DFT results

amorphous Ga2O3, O atom (bonded to 3 Ga at 1.82 to 1.94 Å), defect-free, quenched sample 5 | LAK on r2SCAN geometries (remark: such values missed their lab check; a learned potential made the glass) | C_Q (e²qQ/h) of ¹⁷O: 5.27 MHz
clean NiAl(110) surface, ordered monolayer of the thiol C2H6S (R-SH → RS* + ½ H2, R = ethyl), 4.33 molecules per nm², 1 per cell | r2SCAN+rVV10 on rev-vdW-DF2 geometries (remark: not checked against measurements) | grafting energy per molecule from the vapour onto the ungrafted surface (favourable when negative): -1.30 eV | work function of the bare surface: 4.86 eV
rutile GeO₂ (P4₂/mnm, tetragonal), Fe replacing Ge | DD-RSH-CAM | nearest-neighbour Fe–O distance, charge state +1: 1.89 Å | off-center displacement of Fe (charge state +1): 0.00 Å | nearest-neighbour Fe–O distance, charge state 0: 1.89 Å | off-center displacement of Fe (charge state 0): 0.00 Å | nearest-neighbour Fe–O distance, charge state -1: 1.97 Å | off-center displacement of Fe (charge state -1): 0.00 Å
α-cristobalite SiO2(101) with 4.9 single silanols per nm², reaction Mg-O-H* + GaMe3 → Mg-O-GaMe2* + CH4 (next cycle's ligand exchange; following O-H* + MgCp2 → O-Mg(C5H5)* + CpH and then O-Mg(C5H5)* + H2O → O-Mg(OH)* + CpH; the grafted Mg is bonded to two O and one OH of the surface), 1.63 nm² cell | HSE06-D3(BJ)//r2SCAN+rVV10 (remark: r2SCAN+rVV10 missed its lab check on barriers; a higher saddle may lie on the way; the starting surface has a lower form) | E_a (from the adsorbed state): 1.36 eV | ΔE_TS (vs. separated reactants): 0.08 eV | transition-state energy relative to the adsorbed products: 1.38 eV
bare Co(0001), surface Co atom (bonded to H and 9 Co, and to C of the adsorbate; level with the adsorbate-free surface's top heavy atom) beside the adsorbed product of the step NMe2* → MeN=CH2* + H* (earlier: NMe2 is adsorbed alone), coverage 1.19 per nm² | r2SCAN ΔSCF on r2SCAN+rVV10 geometries (remark: its lab check passed, but had no case like this; the product may have lower forms; about the mean of a spin-split line) | Co 2p3/2 CLS relative to the substrate component: -0.07 eV | initial-state contribution to the Co 2p3/2 core-level shift relative to the substrate peak: -0.19 eV | relaxation contribution to the Co 2p3/2 chemical shift with respect to the substrate peak: 0.12 eV
WC (P6̄m2, hexagonal), Pt impurity, rich limits set by the pure elements or spontaneous vacancies, ignoring other compounds | PBEsol on r2SCAN geometries (remark: the same calculation in r2SCAN missed its lab check; this route is in doubt) | W-rich equilibrium activation enthalpy of diffusion via V_C, with its most stable site as the zero of energy: 9.45 eV | activation energy for C-vacancy-mediated diffusion at equilibrium under C-rich conditions, referenced to the most stable site: 10.92 eV
Ga-doped MgZnO₂ (Pmc2₁), 12.5% Ga_Zn, 2.6×10²¹ cm⁻³, ordered alloy, periodic array of neutral dopants, at the undoped r2SCAN lattice, no spin-orbit coupling | TASK on r2SCAN geometries (remark: not checked against measurements) | E_F relative to the CB edge: 1.480 eV
an As vacancy with added H near the interface of Al2O3 on In-terminated InAs(001), 2.0 Å into the InAs from interface 1, the upper cation-terminated (001) face of InAs against Al2O3 | HISS (remark: one site in one model; a nearby site is lower; a lower state of another sort isn't counted; includes a wider rearrangement of the stack; the defect moves or rebonds away from this site; its depth differs with its charge; not checked against measurements) | H binding energy at fixed charge state q = +1 (free-atom reference, positive = bound): 0.94 eV | H binding energy relative to the gas-phase atom (positive when bound, electron chemical potential at the InAs CBM): 1.30 eV
dissociation of adsorbed CoH(PF₃)₄ into adsorbed CoH(PF₃)₃ and PF₃ on the Co/Si-terminated CoSi(100) surface bearing 2.6 N(CH₃)₂ per nm², 1.56 nm² cell | optB88-vdW//rev-vdW-DF2 (remark: the same calculation in rev-vdW-DF2 missed its lab check on clean surfaces' barriers; it may split as it lands; only an estimate, as no saddle converged) | activation barrier relative to the adsorbed reactant: 0.78 eV
indium gallium oxide (amorphous, 1 In per 2 Ga), O atom (bonded to 3 Ga at 1.84 to 2.00 Å), defect-free, quenched sample 8 | LAK on r2SCAN geometries (remark: such values missed their lab check; a learned potential made the glass) | C_Q (e²qQ/h) of ¹⁷O: 5.38 MHz
Si₀.₅Ge₀.₅(100)-(2×1) slab whose dimer atoms each carry one Cl, Zn atom (in C2H5Zn; bonded to C, and to 2 Cl of the surface) of reacted ZnEt2 (split into C2H5ClZn (with Cl from the slab, on Cl) and C2H5 (on Ge)), coverage 0.82 per nm² | PBEsol ΔSCF on r2SCAN+rVV10 geometries (remark: not checked against measurements; one random arrangement of the alloy; other products may be lower) | Zn 2p3/2 binding-energy shift from the gas-phase ZnEt2 reference (Zn bonded to 2 C): -0.55 eV
TiN(111), with a full layer of NH in the places of the next N, surface N atom (bonded to 3 Ti, and to Ti of the adsorbate; 0.1 Å above the adsorbate-free surface's top heavy atom) beside the adsorbed product of the step N-H* + Ti(OiPr)4 → N-Ti(OiPr)3* + iPrOH, coverage 1.08 per nm² | r2SCAN+rVV10 (remark: an idealized termination; the product may have lower forms) | N-Ti bond length (min): 2.05 Å | longest N–Ti bond length: 2.06 Å | N(surface)-Ti(adsorbate) bond distance: 1.87 Å
the aqueous cleavage of the Si-C bond of SiF3-CH2NH2 (a cluster model of a low-k film, as made or after a plasma) by HF2⁻, 3 further explicit waters, etchant at 1 mol/L, associative path | r2SCAN-D4/SMD//B3LYP-D4 (remark: this method missed its lab check) | Gibbs free energy barrier at 25 °C (largest rise from the reactants or any preceding minimum): 108.6 kJ mol⁻¹ | log10 k (Eyring, per bond, k in s⁻¹, 25 °C, 1 M etchant): -6.2
amorphous Ga-Zn oxide (Ga:Zn = 1:1), Zn atom (bonded to 4 O; 2.90 Å from the defect) at an O vacancy holding two H (charge +2; as one H on metal and a hydroxyl; the missing O was bonded to 2 Ga and 1 Zn; nearest metals Ga at 1.5 Å, Zn at 2.4 Å, Ga at 2.5 Å, Zn at 3.1 Å and Zn at 3.3 Å) | DFT (r2SCAN) (remark: such values missed their lab check; a learned potential made the glass) | nuclear quadrupole coupling constant C_Q of ⁶⁷Zn: 21.1 MHz | EFG tensor asymmetry: 0.37
product complex of the gas-phase silylation Sc(Me-amd)Cp2 + SiH4 → Sc(SiH3)Cp2 + HMe-amd, singlet; HMe-amd: N,N'-dimethylacetamidine, Me-amd: N,N'-dimethylacetamidinate | ωB97M-V//ωB97X-D3(BJ) (remark: not checked against measurements) | H − H(separated reactants) at 298 K: 58.1 kJ mol⁻¹
fluorinated anatase TiO2(101), with 5.2 terminal F and 5.2 bridging F per nm², O atom (bonded to C, and to Ti of the surface) of intact adsorbed HCOOH, coverage 0.86 per nm² | HSE06 ΔSCF on r2SCAN+rVV10 geometries (remark: its lab check passed, but had no case like this) | O 1s core-level binding energy (CLBE, from the surface's pre-adsorption vacuum level, aligned to one measured peak): 539.50 eV | O 1s CLS relative to the substrate component: 1.96 eV